Simulation summary

compound & symmetry & theory & calculated minimum vertical gap between the valence and conduction bands [eV] \\
\hline
rhombohedral Zn$_3$Ca$_2$Ba$_2$As$_3$F$_5$ & R-3m & hybrid DFT (HSE06) & 1.23 \\